{"compound": "gas-phase reaction SnCl₄ + CH₃SH → Sn(CH₃S)Cl₃ + HCl", "method": "transition-state theory with Eckart tunneling on CCSD(T)//ωB97X-D3(BJ)", "remark": "the same calculation in ωB97M-V missed its lab check on rates; its basis overbinds saddles with such heavy atoms, so the barrier is probably too low", "log10 of the rate constant in cm³ molecule⁻¹ s⁻¹ (100 °C, high-pressure limit)": -22.1, "log10 of the rate constant in cm³ molecule⁻¹ s⁻¹ (200 °C, high-pressure limit)": -20.4, "log10 of the rate constant in cm³ molecule⁻¹ s⁻¹ (300 °C, high-pressure limit)": -19.2, "log10 of the rate constant in cm³ molecule⁻¹ s⁻¹ (400 °C, high-pressure limit)": -18.4}
{"compound": "freestanding rutile-type SnO₂ (P42/mnm) nanosheet with (110) faces and a thickness of 4 cation layers", "system": "2×1 lateral supercell (A = 43 Å²), top and bottom surfaces each carrying 2 NH₃", "method": "one-shot HSE06 on r²SCAN+rVV10 orbitals and geometries", "remark": "not checked against measurements; sensitive to the arrangement of H; the k-mesh can miss a band edge", "ionisation energy (mean of both faces) [eV]": 6.47, "electron affinity (mean of both faces) [eV]": 3.18, "computed band gap (counting any surface states) [eV]": 3.29}
{"compound": "Al(CH₃CH(CH₂)CH₃)2* + ZrI₄* → Al(CH₃CH(CH₂)CH₃)2I* + ZrI₃* at the Al-terminated D0_23-type ZrAl₃(110) surface", "method": "rev-vdW-DF2", "remark": "this method missed its lab check; close to its periodic image, so may depend on the cell's size", "activation barrier from the separately adsorbed reactants [eV]": 0.61}
{"compound": "bare (100)-oriented germanium surface with asymmetric dimers in a primitive (2×2) pattern", "system": "surface Ge atom (bonded to 3 Ge, and to O of the adsorbate; 0.6 Å below the adsorbate-free surface's top heavy atom; one of 2 alike) beside intact adsorbed O2, surface concentration Γ = 0.78 nm⁻²", "method": "r²SCAN ΔSCF on r²SCAN+rVV10 geometries", "remark": "a 3p hole stands in for the 3d one; at best metastable, as a reacted form is lower", "core-level Ge 3d5/2 binding energy (from the vacuum level of the adsorbate-free surface, calibrated to one measured line) [eV]": 33.89, "core-level Ge 3d5/2 binding-energy shift (relative to the substrate's own line) [eV]": 0.09, "initial-state part of the Ge 3d5/2 shift (relative to the substrate's own line) [eV]": -0.06, "final-state (screening) part of the Ge 3d5/2 shift (relative to the substrate's own line) [eV]": 0.15}
{"compound": "gas-phase protolysis TaH3Cp2 + CH3C(O)OH → TaH2(CH3C(O)O)Cp2 + H2", "method": "ωB97M-V//ωB97X-D3(BJ)", "remark": "this method missed its lab check on transition metals' reaction enthalpies", "reaction enthalpy at 298 K [kJ/mol]": -48.6, "Gibbs energy of reaction at 100 °C and 1 bar [kJ/mol]": -26.9, "Gibbs energy of reaction at 200 °C and 1 bar [kJ/mol]": -21.1, "Gibbs energy of reaction at 300 °C and 1 bar [kJ/mol]": -15.5, "Gibbs energy of reaction at 400 °C and 1 bar [kJ/mol]": -10.1}
{"compound": "α-Al2O3", "space_group": "R-3c", "system": "C on Al's site next to a vacancy of O, net spin 0 μB at charge +1 and 1 μB at charge 0, in a metastable form at charge 0", "method": "r²SCAN", "remark": "one charge is never the lowest (negative U); such barriers missed their lab check, and real ones can be far lower", "Marcus capture barrier (electron capture at charge +1) [eV]": 0.48, "classical capture barrier from the configuration-coordinate curves (hole capture at charge 0) [eV]": 0.92, "Marcus capture barrier (hole capture at charge 0) [eV]": 0.79}
{"compound": "gallium zinc oxide (amorphous, 1 Ga per 5 Zn)", "system": "Zn atom (bonded to 3 O and 1 H; to 4 O without the defect; 1.79 Å from the defect) at an O vacancy holding one H (charge +1; as H on metal; the missing O was bonded to 1 Ga and 2 Zn; nearest metals Ga at 1.8 Å, Zn at 1.9 Å, Zn at 2.4 Å, Zn at 3.3 Å and Zn at 3.6 Å)", "method": "HSE06 on r²SCAN geometries", "remark": "such values missed their lab check; a learned potential made the glass; the sign means little, as η is near 1", "quadrupole coupling C_Q of ⁶⁷Zn [MHz]": -19.4}
{"compound": "GaN(0001) partially Cl-terminated, 3 Cl to every 4 top-layer Ga", "system": "one impact of a neutral 35 eV Ar atom, incident at 0° to the surface normal, trajectory 1.42 Å from Cl (height 1.8 Å above the top) and 0.16 Å from Ga (depth 0.1 Å below the top), 0 K slab, snapshot at peak projectile force", "method": "r²SCAN", "remark": "not checked against measurements; one trajectory, not a mean", "potential energy (relative to the slab at rest and the projectile far away) [eV]": 14.53}
{"compound": "dissociation of adsorbed CH₃NC(CH₃)O into adsorbed CH₃C(O)NCH₂ and H on Co(0001)", "method": "rev-vdW-DF2", "remark": "not checked against measurements", "reaction energy (each species adsorbed separately) [eV]": 0.01}
{"compound": "GaSb", "space_group": "F4̄3m", "system": "Te_Sb at the Ga core of the 90° Shockley partial dislocation, Burgers vector 1/6⟨112⟩, line along ⟨110⟩, glide plane (111), core structure: glide set, with the double-period reconstruction, one defect per 17.3 Å of line", "method": "dielectric-dependent r²SCAN hybrid on r²SCAN geometries", "remark": "the same calculation in r2SCAN missed its lab check in Si; includes the potential of a charged line, which depends on the cell; an electronic state is unsure", "binding energy to the dislocation (positive if they attract, charge +1) [eV]": 0.47}
{"compound": "HfN", "space_group": "Fm3̄m", "system": "Pd(Hf), element-rich limits at μi = μi(pure element) or where a vacancy formation energy reaches zero, other compounds neglected", "method": "optB86b-vdW on r²SCAN geometries", "remark": "not checked against measurements", "solution energy (Hf-rich, Pd from bulk Pd) [eV]": 3.61, "solution energy (N-rich, Pd from bulk Pd) [eV]": 1.96}
{"compound": "Al", "space_group": "Fm3̄m", "system": "diffusion of interstitial Br, HBr/H₂ atmosphere at 1 bar per gas, treated as a dilute solid solution with no compound precipitation", "method": "PBEsol + harmonic transition-state theory on rescaled r²SCAN geometries and vibrations", "remark": "not checked against measurements; the small cell strains the interstitial, raising its energy; the small cell strains the saddle, raising its energy; the barrier differs much at the rougher settings that chose the path", "log10 of the permeability in atoms/(m s) (100 °C)": -47.1, "log10 of the permeability in atoms/(m s) (400 °C)": -18.3, "log10 of the permeability in atoms/(m s) (800 °C)": -4.8}